Simulation summary

Q: What does r²SCAN+rVV10 give for Mg3Si2Te6 [R-3, No. 148]?
A: The incompressibility is 35 GPa.